First-principles data

Crystal; Case; Method; Remark; Shortest bond length Ni-C [Å]; Longest bond length Ni-C [Å]; Bond length Ni-O (to the surface) [Å]; Height above the adsorbate-free surface's top heavy atom [Å]
α-cristobalite SiO2(101) with 4.9 single silanols per nm²; "Ni atom (in C3NiO3; bonded to 3 C, and to O of the surface) of the adsorbed product of the step Ni(CO)4 → Ni(CO)3* + CO, coverage 0.61 per nm²"; r2SCAN+rVV10; the product may have lower forms; 1.76; 1.78; 2.16; 1.4